Rh [Fm-3m], close-packed B-type step (triangular microfacet) on the (111) surface, single-layer height, without reconstruction by LDA on rescaled PBEsol geometries (remark: the same calculation in r2SCAN+rVV10 missed its lab check) → formation energy per unit step length extrapolated to the non-interacting step limit from terrace widths between 5.4 and 14.6 Å 206.6 meV/Å
Cu [Fm-3m], densely packed, square-faceted A step on the (111) facet, single-layer height, without reconstruction by LDA on rescaled PBEsol geometries (remark: the same calculation in r2SCAN+rVV10 missed its lab check) → formation energy per unit step length extrapolated to the non-interacting step limit from terrace widths between 5.8 and 12.4 Å 134.9 meV/Å
TiN [Fm-3m], step along [010] on the (100) surface, unreconstructed, one layer high by r²SCAN+rVV10 on rescaled PBEsol geometries (remark: this method missed its lab check) → formation energy per unit step length extrapolated to the non-interacting step limit from terrace widths between 4.2 and 12.6 Å 239.8 meV/Å
Al [Fm-3m], non-close-packed step running along [11-2] on the (111) surface, single-layer height, without reconstruction by GGA-PBEsol (remark: the same calculation in r2SCAN+rVV10 missed its lab check) → formation energy per unit step length extrapolated to the non-interacting step limit from terrace widths between 5.7 and 14.2 Å 97.2 meV/Å